{"formula": "V3FeN", "sg": "Cmcm", "xc": "DFT (PBEsol)", "E_form [eV atom⁻¹]": -0.68}
{"formula": "intermetallic Pt2Ni5Ga2(100) slab", "sg": "C2/m", "case": "thickness t = 10.5 Å", "xc": "HSE12s", "calculated band gap [eV]": 0.00}